rev-vdW-DF2//r²SCAN+rVV10 gives the reaction O-H* + MoCl5 → O-MoCl4* + HCl at a full inhibitor layer of butylphosphonic acid (bound by BuPO3H2 + OH* → PC4H10O3* + H2O; 3.4 per nm²), less one molecule per cell, on a-SiO$_2$ (4.1 OH/nm²) (1.45 nm² cell) (remark: not checked against measurements; one patch of a glass that a learned potential made; the slab has a lower form) a reaction energy before product desorption, relative to the separated reactants of -0.74 eV.
optB88-vdW//rev-vdW-DF2 predicts that the reaction RuO(Cp)* → Ru(Cp)* + O* on Ru(0001) (remark: this method puts whole depositions too far uphill) has a ΔE of reaction with adsorbates at infinite separation of -0.67 eV.
optB88-vdW//rev-vdW-DF2 gives MoO$_2$F* → MoO$_2$* + F* on Mo(110) already carrying 7.1 × 10¹⁴ C adatoms/cm² (1.12 nm² cell) (remark: this method puts whole depositions too far uphill; the surface itself rearranges; the layer rearranges into a higher form than its reference, and a lower one may exist; the layer has a lower arrangement that the search missed; the search may have missed a lower arrangement of the layer; may include a further rebuilding of the surface) a ΔE of reaction with adsorbates at infinite separation of -0.98 eV.
rev-vdW-DF2 predicts that the surface reaction CpAl(CH$_3$CH(CH$_2$)CH$_3$)2(ads) → Al(CH$_3$CH(CH$_2$)CH$_3$)2(ads) + Cp(ads) on Al/Ir-terminated IrAl(110) (remark: this method puts whole depositions too far uphill) has a ΔE of reaction with adsorbates at infinite separation of 0.00 eV.
optB88-vdW//rev-vdW-DF2 gives the reaction SiI3OH* → SiI2OH* + I* on Mo/Si-terminated tetragonal MoSi2(110) (remark: not checked against measurements) a ΔE of reaction with adsorbates at infinite separation of -0.75 eV.
RPBE//rev-vdW-DF2 gives the surface reaction AlH(CH$_3$)$_2$Br* + TiBr$_3$* → Ti(CH$_3$)Br$_3$* + AlH(CH$_3$)Br* on the Al-terminated γ-TiAl(110) surface (remark: this method puts whole depositions too far uphill; a bond is so stretched that an adsorbate may be little more than its pieces; may include the slab's own magnetism) a ΔE of reaction with adsorbates at infinite separation of -0.34 eV.
rev-vdW-DF2 gives the reaction Cu(dmap)2* → Cu(dmap)* + dmap* on Cu(111) (dmap: 1-dimethylamino-2-propoxide) (remark: this method puts whole depositions too far uphill) a ΔE of reaction with adsorbates at infinite separation of -0.47 eV.